CuAu-ordered GaAlAs2 [P-4m2], point defect Sb_Ga, alloy with ordered site occupancies | DD-RSH-CAM | Sb–As nearest-neighbour bond length for charge +2: 2.58 Å | antimony displacement from the lattice site in the +2 charge state: 0.01 Å | Sb–As nearest-neighbour bond length for charge +1: 2.65 Å | antimony displacement from the lattice site in the +1 charge state: 0.06 Å | Sb–As nearest-neighbour bond length for charge 0: 2.68 Å | antimony displacement from the lattice site in the 0 charge state: 0.27 Å